{"compound": "Mn-Co-Ni compound MnCo2Ni", "space_group": "I-4m2, tetragonal", "method": "r²SCAN", "electronic DOS in a window of about ±0.2 eV centered on the Fermi energy [states/eV per atom]": 0.779, "mean Fermi velocity ⟨v_F⟩ [10⁵ m/s]": 3.194, "spin polarization P close to the Fermi level [%]": -61.04, "largest on-site spin moment [μB]": 3.532}
{"compound": "scandium bismuth sulfide (Sc2BiS)", "space_group": "R-3m, rhombohedral", "method": "SevenNet-l3i5 (machine-learned potential)", "stiffness matrix element C44 [GPa]": 26.46, "ν_H": 0.349, "polycrystalline longitudinal elastic wave velocity v_l [km s⁻¹]": 4.408, "isotropic aggregate V_S [km s⁻¹]": 2.121, "Θ_D (elastic) [K]": 252.2}
{"compound": "lanthanum iron oxide (LaFeO3)", "space_group": "Imma, orthorhombic", "system": "(001) in-plane biaxial strain of -1.6%", "method": "r²SCAN", "magnetic moment [Bohr magnetons per atom]": 1.0, "experiment": "unstrained LaFeO3 (orthorhombic perovskite, Pnma): saturation moment per atom = 0.0088 μB (single crystal, in a saturating field, weak ferromagnetic moment of canted antiferromagnet)"}
{"compound": "Bi2O2Se", "space_group": "I4/mmm, tetragonal", "system": "ε_[100] = -0.75%, uniaxial", "method": "LDA", "energy difference ΔE with respect to the unstrained lattice [meV/atom]": 0.455, "applied uniaxial stress (σ > 0 for tension) [GPa]": -0.962}
{"compound": "Co5Al6", "space_group": "Immm", "method": "HSE", "V/N [Å3/atom]": 12}
{"compound": "copper aluminum sulfide (CuAlS2)", "space_group": "Pmn21, orthorhombic", "method": "GGA-PBEsol", "ρ [g/cm3]": 3.529, "mean distance to the closest neighbouring atom [Å]": 2.222, "unit cell dimension a [Å]": 3.755, "b [Å]": 7.394, "lattice parameter c [Å]": 5.242, "mean S-site bond distance (CN = 4) [Å]": 2.281, "experiment": "CuAlS2 (chalcopyrite, I-42d): density = 3.47 g/cm³"}
{"compound": "KLiCrO4", "space_group": "I-4", "system": "+2% biaxial strain in the (001) plane, other dimensions held", "method": "r²SCAN+rVV10", "remark": "doubtful", "harmonic mean of the directional hole effective masses [m₀]": 6.203}
{"compound": "Ti-In compound Ti3In5", "space_group": "Pmmm, orthorhombic", "method": "PET-OMat-S (machine-learned potential)", "enthalpy of formation [eV atom⁻¹]": -0.1}
{"compound": "Mn-Fe-Pt-Ni compound Mn2FePtNi8", "space_group": "Cm, monoclinic", "method": "BEEF-vdW", "electronic DOS in a window of about ±0.4 eV centered on the Fermi energy [states/eV per atom]": 0.818, "spin polarization P close to the Fermi level [%]": -16.66, "largest on-site spin moment [μB]": 3.336}
{"compound": "In2S2Se", "space_group": "R-3m, rhombohedral", "method": "r²SCAN+D4", "V/N [Å3/atom]": 24}
{"compound": "NbV2Se4Te2", "space_group": "P3m1, trigonal", "method": "PBEsol+DMFT", "largest long-lived d-shell local moment in the paramagnetic state [μB]": 0.684, "largest instantaneous d-shell magnetic moment [μB]": 1.920, "quasiparticle mass renormalisation": 1.455}
{"compound": "ordered Mg0.25Hg0.75S0.5Se0.5", "space_group": "R3m, rhombohedral", "system": "(0001) in-plane biaxial strain of +1%", "method": "LDA", "V/N [Å3/atom]": 26}